Computed values

We ran PET-OMat-S (machine-learned potential) on HfIrCoAl (F-43m, #216) and found that its volume is 15.0 Å3/atom. When KSePTe (Cc) is calculated with DFT-PBEsol, the crystal density is 3.214 g cm⁻³, the nearest-neighbor distance averaged over all atoms is 2.611 Å, the unit cell dimension a is 12.26 Å, the b-axis lattice constant is 7.078 Å, the lattice parameter c is 6.597 Å and the conventional-cell β is 93.15 degrees. When TaAgCu4 (F-43m) is calculated with DFT-PBEsol, the density of states within about 0.2 eV of the Fermi energy is 0.256 states/eV per atom, the G_Hill is 87.49 GPa, the VRH-averaged elastic modulus E is 226.9 GPa, the elastic modulus C11 is 283.6 GPa, the elastic modulus C12 is 137.2 GPa and the elastic modulus C44 is 98.54 GPa. When Ga5N2As3 (R3m, #160) (at a pressure of 3 GPa) is calculated with DFT-HSE06, the volume is 17.4 Å3/atom.